First-principles data

r²SCAN+rVV10 gives the etch step (*N)2SiF2 + HF(g) + HF(g) → (*N)SiF3 + *NH + HF(g) (HF breaking the Si-N back bond, with a second HF as the proton's relay; once the site has reacted with 1 HF) on amorphous Si₃N₄ slab bearing 4.3 NH₂ and 4.3 NH per square nanometer of surface (Si site with initial bond lengths Si-F 1.59, 1.61 Å and Si-N 1.73, 1.75 Å, breaking the 1.73 Å bond, 1.16 nm² cell) (remark: one patch of a glass that a learned potential made; one site of one small amorphous model; the surface is metastable, as it has a lower form) a zero-point correction to the transition-state energy (relative to the separated reactants) of 0.15 eV.